DFT results

## MoAg [R-3m]
EAM (force field) results
polycrystalline shear modulus in the Voigt-Reuss-Hill approximation: 38.67 GPa
Hill Young's modulus EH: 105.6 GPa
total-energy difference E − E_Pmma: -129.5 meV/atom
Hill-averaged Poisson ratio: 0.365
polycrystalline longitudinal sound velocity: 4.327 km/s
transverse elastic wave velocity in the polycrystal: 1.994 km/s

## Mg2Zn5O7 [Imm2], Imm2 order with 29% unlike pairs
MACE-MPA-0 (machine-learned potential) results
polycrystalline shear modulus in the Voigt-Reuss-Hill approximation: 43.66 GPa
Hill Young's modulus EH: 117.5 GPa
Hill-averaged Poisson ratio: 0.345
polycrystalline longitudinal sound velocity: 6.279 km/s
transverse elastic wave velocity in the polycrystal: 3.055 km/s
Debye temperature from elastic constants: 442.0 K

## Au6CdBi [Pmm2]
PET-MAD-S 1.6 (machine-learned potential) results
polycrystalline shear modulus in the Voigt-Reuss-Hill approximation: 13.41 GPa
Hill Young's modulus EH: 38.68 GPa
Hill-averaged Poisson ratio: 0.442
polycrystalline longitudinal sound velocity: 2.832 km/s
transverse elastic wave velocity in the polycrystal: 0.914 km/s
Debye temperature from elastic constants: 115.2 K

## Na6CuS4 [P63mc]
PET-OMat-S (machine-learned potential) results
polycrystalline shear modulus in the Voigt-Reuss-Hill approximation: 10.77 GPa
Hill Young's modulus EH: 29.07 GPa
single-crystal elastic constant C11: 51.99 GPa
single-crystal elastic constant C12: 30.89 GPa
single-crystal elastic constant C13: 21.76 GPa
single-crystal elastic constant C33: 42.13 GPa

## TiNi3 [Pmmn]
MEAM (force field) results
polycrystalline shear modulus in the Voigt-Reuss-Hill approximation: 81.56 GPa
Hill Young's modulus EH: 206.2 GPa
total-energy difference E − E_P63/mmc: -14.08 meV/atom
Hill-averaged Poisson ratio: 0.264
polycrystalline longitudinal sound velocity: 5.758 km/s
transverse elastic wave velocity in the polycrystal: 3.262 km/s

## Ta3PdPt2 [P4/mmm]
MACE-MPA-0 (machine-learned potential) results
polycrystalline shear modulus in the Voigt-Reuss-Hill approximation: 94.54 GPa
Hill Young's modulus EH: 251.7 GPa
single-crystal elastic constant C11: 382.4 GPa
single-crystal elastic constant C12: 175.1 GPa
single-crystal elastic constant C13: 174.6 GPa
single-crystal elastic constant C33: 427.6 GPa

## ordered NbFeRuAl0.75Ga0.25 [P-43m]
PET-OMat-S (machine-learned potential) results
polycrystalline shear modulus in the Voigt-Reuss-Hill approximation: 108.3 GPa
Hill Young's modulus EH: 278.6 GPa
single-crystal elastic constant C11: 366.8 GPa
single-crystal elastic constant C12: 143.1 GPa
single-crystal elastic constant C44: 105.9 GPa
Hill-averaged Poisson ratio: 0.287

## BaPbGe2O6 [Fm-3m], on the lattice of SrPbGe2O6
MACE-MPA-0 (machine-learned potential) results
polycrystalline shear modulus in the Voigt-Reuss-Hill approximation: 109.8 GPa
Hill Young's modulus EH: 277.9 GPa
single-crystal elastic constant C11: 286.0 GPa
single-crystal elastic constant C12: 153.8 GPa
single-crystal elastic constant C44: 154.2 GPa
Hill-averaged Poisson ratio: 0.266

## TaNiGe [P4/nmm]
SevenNet-0 (machine-learned potential) results
polycrystalline shear modulus in the Voigt-Reuss-Hill approximation: 35.24 GPa
Hill Young's modulus EH: 99.43 GPa
total-energy difference E − E_Pnma: 5.34 meV/atom
Hill-averaged Poisson ratio: 0.411
polycrystalline longitudinal sound velocity: 4.414 km/s
transverse elastic wave velocity in the polycrystal: 1.719 km/s

## TlCrF6 [R-3]
r²SCAN results
polycrystalline shear modulus in the Voigt-Reuss-Hill approximation: 24.22 GPa
Hill Young's modulus EH: 58.53 GPa
single-crystal elastic constant C11: 57.06 GPa
single-crystal elastic constant C12: 3.66 GPa
single-crystal elastic constant C13: 31.59 GPa
single-crystal elastic constant C33: 81.17 GPa

## BaZnGe2O6 [R-3]
WC results
polycrystalline shear modulus in the Voigt-Reuss-Hill approximation: 47.35 GPa
Hill Young's modulus EH: 123.8 GPa
single-crystal elastic constant C11: 243.2 GPa
single-crystal elastic constant C12: 83.00 GPa
single-crystal elastic constant C13: 33.47 GPa

## PdCoNi4 [Pmmm]
MACE-MPA-0 (machine-learned potential) results
polycrystalline shear modulus in the Voigt-Reuss-Hill approximation: 92.43 GPa
Hill Young's modulus EH: 240.5 GPa
Hill-averaged Poisson ratio: 0.301
polycrystalline longitudinal sound velocity: 5.873 km/s
transverse elastic wave velocity in the polycrystal: 3.135 km/s
Debye temperature from elastic constants: 458.3 K

## rock-salt radium oxide
GGA-PBEsol results
polycrystalline shear modulus in the Voigt-Reuss-Hill approximation: 32.62 GPa
Hill Young's modulus EH: 84.68 GPa
single-crystal elastic constant C11: 121.2 GPa
single-crystal elastic constant C12: 44.11 GPa
single-crystal elastic constant C44: 29.19 GPa

## MoCuO4 [Cmmm]
GGA-PBEsol results
remark: doubtful
polycrystalline shear modulus in the Voigt-Reuss-Hill approximation: 58.29 GPa
Hill Young's modulus EH: 147.5 GPa
Hill-averaged Poisson ratio: 0.265
polycrystalline longitudinal sound velocity: 5.708 km/s
transverse elastic wave velocity in the polycrystal: 3.227 km/s
Debye temperature from elastic constants: 479.7 K

## BaAgGa6 [P4/mmm]
GGA-PBEsol results
polycrystalline shear modulus in the Voigt-Reuss-Hill approximation: 27.26 GPa
Hill Young's modulus EH: 71.24 GPa
single-crystal elastic constant C11: 85.42 GPa
single-crystal elastic constant C12: 48.37 GPa
single-crystal elastic constant C13: 43.61 GPa
single-crystal elastic constant C33: 114.7 GPa

## Ti3Mo5 [Imm2]
PET-OMAD-S (machine-learned potential) results
polycrystalline shear modulus in the Voigt-Reuss-Hill approximation: 44.75 GPa
Hill Young's modulus EH: 124.1 GPa
Hill-averaged Poisson ratio: 0.387
polycrystalline longitudinal sound velocity: 5.362 km/s
transverse elastic wave velocity in the polycrystal: 2.303 km/s
Debye temperature from elastic constants: 311.9 K